Computed values

Interstitial H in ZnTe in F-43m (net spin 0 μB at charge +1 and 1 μB at charge 0) was studied in DD-r²SCAN (remark: one charge is never the lowest (negative U)), where its transition level ε(+/0) measured from the VBM equals 1.61 eV and its transition level ε(+/0) measured down from the CBM equals 0.88 eV.
Within DD-r²SCAN, the platinum interstitial (Pt$_{i}$) in α-aluminum(III) oxide in R$\bar{3}$c (total spin moment of 1 μB in the -1 charge state and 0 μB in the -2 charge state, with a metastable structure in the -2 charge state) (remark: one charge is never the lowest (negative U)) is found to have a transition level ε(−/2−) measured from the VBM of 7.07 eV and a transition level ε(−/2−) measured down from the CBM of 3.08 eV.
Within HSE06, a vacancy–calcium defect pair (v$_{Ga}$–Ca$_{Ga}$) in alpha-gallium mononitride (net spin moment: 1 μB for charge +1, 0 μB for charge 0) (remark: the same atoms are lower as another defect) is found to have a transition level ε(+/0) measured from the VBM of 0.93 eV and a transition level ε(+/0) measured down from the CBM of 2.29 eV.
An antimony–platinum defect pair (Sb$_{Si}$–Pt$_{Si}$) in elemental silicon-I (charge-state-specific ground-state geometry) was studied in r2SCAN (remark: the spin is unsure), where its transition level ε(0/−) measured from the VBM equals 0.74 eV, its ∂(ε(0/-1) − E$_{VBM}$)/∂P equals -1 meV/GPa and its pressure dependence of the (0/-1) level depth below E$_C$, d(E$_C$ − E$_T$)/dP equals -17 meV/GPa.
Within HSE06, a platinum-for-aluminum substitution (Pt$_{Al}$) in YAl$_3$N$_4$ in Cm (chemically ordered alloy, 2a site, 4 N neighbors, mean bond length 1.95 Å) (remark: spin-orbit coupling matters here, and is left out; less sure for a partly filled d or f shell; a charge may not be stable; the host's gap may be too narrow) is found to have a transition level ε(2+/+) measured from the VBM of 1.01 eV, a transition level ε(2+/+) measured down from the CBM of 2.72 eV, a transition level ε(+/0) measured from the VBM of 1.06 eV, a transition level ε(+/0) measured down from the CBM of 2.67 eV, a transition level ε(−/2−) measured from the VBM of 2.58 eV and a transition level ε(−/2−) measured down from the CBM of 1.15 eV.
A tantalum–aluminum defect pair (Ta$_{Hf}$–Al$_{Hf}$) in monoclinic hafnium(IV) oxide (charge-state-specific ground-state geometry) was studied in r2SCAN (remark: its two charges lie on unlike sites or axes; not checked against measurements), where its transition level ε(0/−) measured from the VBM equals 4.13 eV, its ∂(ε(0/-1) − E$_{VBM}$)/∂P equals 19 meV/GPa and its pressure dependence of the (0/-1) level depth below E$_C$, d(E$_C$ − E$_T$)/dP equals -14 meV/GPa.
Within dielectric-dependent range-separated hybrid r²SCAN, a single W atom adsorbed on the Se side of free-standing 2H Janus WSSe monolayer (remark: the same atoms are lower as another defect; a charge is only barely stable; such values missed their lab check) is found to have a transition level ε(0/−) measured from the VBM of 2.66 eV, a transition level ε(0/−) measured down from the CBM of 0.10 eV and an absolute (0/-1) transition level (vacuum level = 0) of -3.45 eV.
Within HSE06, a hafnium–fluorine defect pair (Hf$_{Si}$–F$_{O}$) in α-quartz silicon(IV) oxide (total spin moment of 1 μB in the 0 charge state and 0 μB in the -1 charge state, with a metastable structure in the 0 charge state) (remark: one charge is never the lowest (negative U); it has rearranged away from the named sites) is found to have a transition level ε(0/−) measured from the VBM of 4.40 eV and a transition level ε(0/−) measured down from the CBM of 3.42 eV.
A fluorine–fluorine defect pair (F$_{i}$–F$_{C}$) in 4H-carborundum (k configuration on the C sublattice, M(q = +2) = 0 μ_B, M(q = +1) = 1 μ_B) was studied in DD-r²SCAN, where its transition level ε(2+/+) measured from the VBM equals 2.51 eV and its transition level ε(2+/+) measured down from the CBM equals 1.00 eV.
Within DD-PBE0 on r²SCAN geometries, interstitial Zn in amorphous Si$_2$N$_2$O (cell average, taking the minimum-energy configuration from each cell) (remark: not checked against measurements; a learned potential made the glass; the guest binds to a flaw of the glass in some cells) is found to have a transition level ε(2+/0) measured from the VBM of 2.40 eV.
Within HSE06 on r²SCAN geometries, interstitial In in amorphous Zn$_2$SiO$_4$ (cell average, taking the minimum-energy configuration from each cell) (remark: not checked against measurements; a learned potential made the glass; a charge between them is left out, as it didn't stay on the guest) is found to have a transition level ε(3+/+) measured from the VBM of 2.73 eV.
Within HSE06, a gallium-on-phosphorus antisite defect (Ga$_{P}$) in 3C-gallium monophosphide (charge-state-specific ground-state geometry) (remark: the spin is unsure; not checked against measurements) is found to have a transition level ε(0/−) measured from the VBM of 0.84 eV, a ∂(ε(0/-1) − E$_{VBM}$)/∂P of -3 meV/GPa and a pressure dependence of the (0/-1) level depth below E$_C$, d(E$_C$ − E$_T$)/dP of -17 meV/GPa.
Within HSE06, a palladium-for-silicon substitution (Pd$_{Si}$) in zinc-blende GeSi in F$\bar{4}$3m (remark: less sure for a partly filled d or f shell) is found to have a transition level ε(+/0) measured from the VBM of 0.21 eV and a transition level ε(+/0) measured down from the CBM of 0.88 eV.
Within G₀W₀@r²SCAN + r²SCAN relaxation energies, Re on Ti's site in tetragonal PbTiO3 in P4mm (remark: spin-orbit coupling matters here, and is left out; less sure for a partly filled d or f shell; the host's gap is unsure; not converged with the cell's size; not checked against measurements) is found to have a transition level ε(3+/2+) measured from the VBM of 1.47 eV.
The silver interstitial (Ag$_{i}$) in corundum-type gallium sesquioxide was studied in G₀W₀@r²SCAN + r²SCAN relaxation energies (remark: a lower state may be missing; less sure for a partly filled d or f shell; the host's gap may be too narrow; not converged with the cell's size; not checked against measurements), where its transition level ε(2+/+) measured from the VBM equals 1.96 eV.
A tungsten–gallium defect pair (W$_{In}$–Ga$_{Zn}$) in InGaZnO$_4$ (indium gallium zinc oxide) in P2/m (ordered cation arrangement, at the In site with 6 O nearest neighbours, mean distance 2.19 Å, net magnetization 1 μB in charge state +3 and 2 μB in charge state +2) was studied in r2SCAN (remark: the pair isn't bound at some charges; this method missed its lab check), where its transition level ε(3+/2+) measured from the VBM equals 1.53 eV and its transition level ε(3+/2+) measured down from the CBM equals 0.26 eV.
A nitrogen–lanthanum defect pair (N$_{O}$–La$_{Zr}$) in baddeleyite (zirconium(IV) oxide) (charge-state-specific ground-state geometry) was studied in DD-r²SCAN (remark: not checked against measurements), where its transition level ε(3+/+) measured from the VBM equals 1.91 eV, its ∂(ε(+3/+1) − E$_{VBM}$)/∂P equals -12 meV/GPa and its pressure dependence of the (+3/+1) level depth below E$_C$, d(E$_C$ − E$_T$)/dP equals 14 meV/GPa.
substitutional point defect Hf_B in an unsupported h-BN monolayer was studied in r²SCAN+rVV10+SOC (remark: such values missed their lab check), where its transition level ε(+/0) measured from the VBM equals 1.38 eV and its absolute (+1/0) transition level (vacuum level = 0) equals -4.67 eV.
Within PBEsol on r²SCAN geometries, one excess Nb atom in hydrogenated a-SiN at 20 at.% H (cell average, taking the minimum-energy configuration from each cell) (remark: not checked against measurements; the glass is a bond-switching model) is found to have a transition level ε(2+/+) measured from the VBM of 0.68 eV and a transition level ε(+/0) measured from the VBM of 1.82 eV.
A zirconium–silicon defect pair (Zr$_{Y}$–Si$_{Y}$) in cubic yttrium sesquioxide in Ia$\bar{3}$ (charge-state-specific ground-state geometry) was studied in HSE06 (remark: its two charges lie on unlike sites or axes; not checked against measurements), where its transition level ε(0/−) measured from the VBM equals 5.12 eV, its ∂(ε(0/-1) − E$_{VBM}$)/∂P equals 56 meV/GPa and its pressure dependence of the (0/-1) level depth below E$_C$, d(E$_C$ − E$_T$)/dP equals -27 meV/GPa.
Pt on Ga's site in zinc-blende GaSb in F-43m was studied in G₀W₀@r²SCAN + r²SCAN+rVV10 relaxation energies (remark: an unsure finite-size correction; spin-orbit coupling matters here, and is left out; less sure for a partly filled d or f shell; a charge may not be stable; not converged with the cell's size; not checked against measurements), where its transition level ε(−/2−) measured from the VBM equals 0.83 eV.
Within HSE06 + a hydrogenic model with r²SCAN's band mass, a strontium-for-bismuth substitution (Sr$_{Bi}$) in BiSbTe$_3$ in P2/m (ordered alloy) (remark: an unsure finite-size correction; spin-orbit coupling matters here, and is left out; this method missed its lab check) is found to have a transition level ε(0/−) measured from the VBM of 0.00 eV and a transition level ε(0/−) measured down from the CBM of 0.63 eV.
Within HISS, a vacancy of S in 2H-WS2 in P63/mmc (net spin 0 μB at charge 0 and 1 μB at charge -1) (remark: this method missed its lab check) is found to have a transition level ε(0/−) measured from the VBM of 1.03 eV and a transition level ε(0/−) measured down from the CBM of 0.61 eV.
A sulfur-for-fluorine substitution (S$_{F}$) in rhombohedral aluminium trifluoride was studied in r²SCAN with HSE06 band edges (remark: an unsure finite-size correction; the carriers may be the host's own; a charge may not be stable; the host's gap may be too narrow; this method missed its lab check), where its transition level ε(4+/3+) measured from the VBM equals 1.00 eV and its transition level ε(4+/3+) measured down from the CBM equals 9.51 eV.